{"compound": "half-Heusler MgCuSb (331) surface", "method": "DFT (r2SCAN)", "E_surf [J/m2]": 0.94}